{"compound": "clean Ge(001)-2×1", "system": "reaction BH3(g) → BH2* + H* (dissociative adsorption) at the two atoms of one dimer (bare Ge and bare Ge), 2.56 nm² cell", "method": "r2SCAN+rVV10", "remark": "other bonds change too", "d(B-Ge) of the new bond, product [Å]": 1.99, "d(H-Ge) of the new bond, product [Å]": 1.55}